Calculated properties

According to r²SCAN+U, MnSbF4 (I41/amd) has a mean atomic volume of 16 A^3/atom.
According to r2SCAN, Y2AuAl (Amm2) has a calculated VBM–CBM gap of 0.0 eV.